DFT results

cubic TiNbRu2 (Fm-3m, no. 225), neutral antisite Ru on the Ti sublattice, pure-element reservoirs, 32-atom supercell by PW91 (remark: doubtful: it includes the strain energy of another functional's geometry) -> formation energy E_f 1.41 eV
SrEuGe4 (I-4m2) by PET-OMat-S (machine-learned potential) -> C44 10.10 GPa, Voigt-Reuss-Hill Poisson ratio ν_VRH 0.390